Simulation summary

According to PBE+D3(BJ)+SOC, cubic F2Sr has a lowest zone-centre optic mode frequency (negative when imaginary) of 234.3 cm^-1.
According to SevenNet-0 (machine-learned potential), O3PbSr (#221) has a lowest zone-centre optic mode frequency (negative when imaginary) of -113.2 cm^-1.